Calculated properties

- tetragonal Ag3 Cl4 Cu1 (I-42m): DFT (r2SCAN) (remark: without LO-TO splitting) highest optical phonon frequency at Γ 233 cm^-1